Formula; System; Method; Remark; Energy relative to AbbA BcA stacking [meV per unit cell]; Interlayer spacing between the facing atomic planes [Å]; Electrostatic potential step (vacuum above minus below) [mV]; Interlayer shear mode of rigid layers [cm-1]; Interlayer breathing mode of rigid layers [cm-1]
GaSe-supported HfSSe layer (Se-Hf-S bottom to top) in AbbA CaB registry; stacking listed bottom to top, anions in uppercase, layers strained to a common in-plane lattice constant; LDA; not checked against measurements; 18.07; 3.082; 93.9; 11.3; 26.7